| crystal | symmetry | system | theory | remark | maximum stable charge state, q_max [e] | lower end of the stable charge-state range [e] |
|---|---|---|---|---|---|---|
| 2H-WSe₂ | P6₃/mmc | Bᵢ | DD-RSH-CAM | a lower state may be missing; this method missed its lab check | 1 | -1 |